First-principles data

clean Pt(111), one impact of a neutral 4 eV Xe atom, incidence angle 45° from the surface normal, impact parameters 1.08 and 1.87 Å to two top-layer Pt atoms, slab at 0 K, depth measured from the topmost host atom, positive inward by r2SCAN molecular dynamics (remark: one trajectory, not a mean) => kinetic energy of the projectile (at 161.1 fs) 1.93 eV, kinetic energy of the projectile (at 173.1 fs) 1.87 eV, kinetic energy of the projectile (at 245.1 fs) 2.55 eV, kinetic energy of the projectile (at 281.1 fs) 2.61 eV, kinetic energy of the projectile (at 317.1 fs) 2.60 eV, kinetic energy of the projectile (at 389.1 fs) 2.53 eV
clean W(100), one impact of a neutral 8 eV He atom, incidence ⊥ surface, top-layer W 0.77 Å off the incident axis, another W 1.23 Å off it at depth 1.5 Å, slab T = 0 K, depth from the top host atom (+ below, − above) by r2SCAN molecular dynamics (remark: one trajectory, not a mean) => kinetic energy of the projectile (at 20.1 fs) 5.88 eV, kinetic energy of the projectile (at 23.9 fs) 6.46 eV, kinetic energy of the projectile (at 31.1 fs) 7.30 eV, kinetic energy of the projectile (at 37.9 fs) 7.53 eV, kinetic energy of the projectile (at 41.3 fs) 7.55 eV, kinetic energy of the projectile (at 48.1 fs) 7.62 eV